Computed values

Calculations on α-S (Fddd) (no spin) with r2SCAN+rVV10 yield a ρ<sub>calc</sub> of 2.13 g cm⁻³ and a cohesive energy per atom of 3.05 eV atom⁻¹. In the lab, S (Fddd) shows a cohesive energy of 277 kJ/mol. In the lab, S (S8 molecular solid, Fddd) shows a density of 2.07 g/cm³ (298 K).
With the relaxation of a second structure type (r2SCAN), we obtain for half-Heusler TiRhSb an uncorrected DFT energy gap in the ZrBeSi structure type of 0.00 eV.
With r²SCAN, we obtain for the (210) surface of Mg2GeO4 (Fd-3m) an E<sub>surf</sub> of 1.9 J/m².
Calculations on Cd<sub>4</sub>ZnO<sub>5</sub> (#36) (temperature: 300) with PET-OMAD, anharmonic (SCPH), static frequency at 300 K, on a structure that the potential relaxed and DFT didn't yield a static frequency of the lowest-lying zone-centre optic mode at 300 K by SCPH with a machine-learning interatomic potential of 56 1/cm.